Computed values

Q: What does RPBE//rev-vdW-DF2 give for the reaction AlH2I* → AlH2* + I* on Al/Rh-terminated RhAl(110) (remark: a bond is so stretched that an adsorbate may be little more than its pieces; the barrier may be far too high, as the path may not begin at the reactant's lowest pose; the saddle is mainly another motion than the bond's breaking)?
A: The activation barrier from the adsorbed reactant is 0.68 eV.

Q: What does harmonic transition-state theory on RPBE//rev-vdW-DF2 give for the elementary step NHNH* → NHN* + H* on β-Mo$_{2}$N(001) (Mo/N termination)?
A: The log10 of the forward rate constant in s⁻¹ (200 °C) is 3.0, the log10 of the forward rate constant in s⁻¹ (300 °C) is 4.8, the log10 of the forward rate constant in s⁻¹ (400 °C) is 6.1, the log10 of the backward rate constant in s⁻¹ (300 °C, per site at unit coverages) is 2.8 and the log10 of the reaction probability per collision from the gas (300 °C) is 0.0.